Simulation summary

CdSbO2Cl (P21/m), (110) surface, 6.6 Å film by PBEsol → calculated band gap 2.8 eV
V2Nb2C3 (C2/m), (001) face, 10.0 Å slab by r²SCAN → calculated band gap 0.0 eV